[r²SCAN] rocksalt NbC(110) surface, d_slab = 9.4 Å: surface energy per unit area = 3.15 J/m2; vs experiment: NbC (Fm-3m): mean surface energy = 2.35 J/m²
[PBEsol] Cr3Si(110) surface in No. 225, d_slab = 6.0 Å (remark: doubtful): surface energy per unit area = 2.73 J/m2
[r²SCAN] GeSe2(010) surface in No. 43, d_slab = 10.1 Å (remark: doubtful: it includes the strain energy of another functional's geometry): surface energy per unit area = 0.28 J/m2
[PBE] WC-type NbN(11-20) surface, d_slab = 4.4 Å (remark: doubtful: it includes the strain energy of another functional's geometry): surface energy per unit area = 2.97 J/m2
[MACE-MPA-0 (machine-learned potential)] CuCoSi2(010) surface in No. 31, d_slab = 10.4 Å: surface energy per unit area = 1.67 J/m2
[PBE] Ag3Zn in Pm-3m, (111) surface, 11.5 Å film (remark: doubtful: it includes the strain energy of another functional's geometry): surface energy per unit area = 0.72 J/m2
[r²SCAN+SOC] Ga3PBi2(100) surface in No. 44, d_slab = 6.4 Å (remark: doubtful: it includes the strain energy of another functional's geometry): surface energy per unit area = 0.47 J/m2
[WC] TiCrO4 in Pmn21, (100) surface, 5.8 Å film (remark: doubtful: it includes the strain energy of another functional's geometry): surface energy per unit area = 1.16 J/m2
[PBEsol] Ru2FeSn in Fm-3m, (110) surface, 6.5 Å film: surface energy per unit area = 2.05 J/m2
[RPBE] B1 TaC(110) surface, d_slab = 9.4 Å (remark: doubtful: it includes the strain energy of another functional's geometry): surface energy per unit area = 2.93 J/m2; vs experiment: TaC (phase not stated): mean surface energy = 1.29 J/m² (1373 K)
[LDA] thenardite (Na2SO4) in Fddd, (001) surface, 15.6 Å film (remark: doubtful: it includes the strain energy of another functional's geometry): surface energy per unit area = 0.49 J/m2
[PBEsol] Ta2Be(101) surface in No. 140, d_slab = 3.8 Å: surface energy per unit area = 3.01 J/m2
[PBEsol] NaCl-type AlAs(001) surface, d_slab = 13.1 Å: surface energy per unit area = 0.54 J/m2
[r²SCAN] ZrTi7N4 in Amm2, (010) surface, 7.0 Å film: surface energy per unit area = 2.42 J/m2
[PET-OMat-S (machine-learned potential)] AgCoAs4(010) surface in No. 14, d_slab = 12.0 Å: surface energy per unit area = 0.48 J/m2
[PET-MAD-S 1.6 (machine-learned potential)] ZrTi4N5 in I4/mmm, (110) surface, 6.4 Å film: surface energy per unit area = 1.29 J/m2
[PBE] SnGeO4 in P-421m, (100) surface, 4.7 Å film: surface energy per unit area = 0.63 J/m2
[PBE] ordered TiGe0.5Si1.5(001) surface in No. 13, d_slab = 6.4 Å (remark: doubtful: it includes the strain energy of another functional's geometry): surface energy per unit area = 1.74 J/m2
[PBEsol] C54-TiSi2(001) surface, d_slab = 8.5 Å: surface energy per unit area = 2.15 J/m2
[PET-OMAD-S (machine-learned potential)] GeCSi4(110) surface in No. 2, d_slab = 9.2 Å: surface energy per unit area = 1.79 J/m2
[MACE-MPA-0 (machine-learned potential)] Ta2O5(110) surface in No. 65, d_slab = 7.3 Å: surface energy per unit area = 0.55 J/m2
[LAK] ferroelectric NaNO2(010) surface, d_slab = 13.6 Å (remark: doubtful: it includes the strain energy of another functional's geometry): surface energy per unit area = 0.52 J/m2
[PET-OMAD-S (machine-learned potential)] ordered Sc0.5Ga0.5N(11-20) surface in No. 156, d_slab = 6.8 Å: surface energy per unit area = 1.42 J/m2
[revPBE] MoGe(10-10) surface in No. 191, d_slab = 10.9 Å (remark: doubtful: it includes the strain energy of another functional's geometry): surface energy per unit area = 1.55 J/m2